Calculated properties

| formula | system | theory | remark | result |
|---|---|---|---|---|
| the reaction CH2CCH2O* → CH2CCH2* + O* on Co(0001) | - | harmonic transition-state theory on optB88-vdW//rev-vdW-DF2 | the same calculation in rev-vdW-DF2 missed its lab check on barriers | log10 of the forward rate constant in s⁻¹ (200 °C) 8.8; log10 of the forward rate constant in s⁻¹ (300 °C) 9.5; log10 of the forward rate constant in s⁻¹ (400 °C) 10.0 |
| gas-phase dissociative electron attachment e⁻ + YCl3(NMe3) → YCl2(NMe3)⁻ + Cl | - | ωB97M-V//ωB97X-D3(BJ) | not checked against measurements | thermochemical threshold energy at 0 K 5.22 eV |
| otherwise clean InAs(110) surface | reaction H* + H* → H2(g) (recombinative desorption) at two bonded surface atoms (In-H and As-H), 1.57 nm² slab cell | HSE06-D3(BJ)//r²SCAN+rVV10 | not checked against measurements | reaction energy (to the separated products) 0.00 eV; reaction energy (to the adsorbed products, before desorption) -0.12 eV; desorption energy of the gaseous product 0.11 eV |
| LaF3(0001) | ligand transfer F* + BCl3 → Cl* + BFCl2, which hands Cl to a top La atom (originally bonded to 9 F), 1.33 nm² cell | ωB97M-V//r²SCAN+rVV10 | not checked against measurements | energy of the most strongly bound state found (relative to the separated reactants) -2.21 eV; reaction energy (from the most strongly bound state found to the separated products) 1.38 eV |